{"compound": "tetragonal La₃PrO₄Cl₄", "space_group": "I4mm", "method": "DFT-PBE", "net spin moment [Bohr magnetons per atom]": 0.17}